With DFT (PBEsol), we obtain for monoclinic Zn₂SiMoO₇ in #8 (fixed Cd₂SiMoO₇ cell) a mean nearest-neighbour (NN) spacing of 1.782 Å and an average nearest-neighbor distance at the 6-coordinate Zn site of 2.326 Å.